First-principles data

With N12-SX, we obtain for CsRbMgFeH6 [P3m1] a me* of 0.51 mₑ.
Calculations on C6H2Br4 [P21/c] with rVV10 yield an average distance from the Br site to its first coordination shell of 1.916 Å.
Calculations on TiMo3 [Fm-3m] with LDA (VWN)+SOC yield a calculated Eg of 0.00 eV.
With r²SCAN, we obtain for Ti2Ir [Fd-3m] ((111) in-plane biaxial strain of +1.2%) a mean density of states in a window of roughly ±0.4 eV centred on EF of 1.101 states/eV per atom, a strain energy per atom of 2.664 meV atom⁻¹ and an average in-plane stress (tensile positive) of 2.532 GPa.
With HSEsol, we obtain for La2InO2 [I4/mmm] ((001) in-plane biaxial strain of -1.6%) an atomic volume of 23.5 Å3/atom.
With PET-OMat-S (machine-learned potential), we obtain for La3NiGa5 [P-62m] a K0 of 62 GPa.
With r²SCAN, we obtain for Ni3AgCuGa3 [Pmm2] ((100) in-plane biaxial strain of -1.5%) an atomic volume of 12.8 Å3/atom.
With r²SCAN, we obtain for ScTiHfN [P-3m1] a formation energy per atom of -1.00 eV/atom.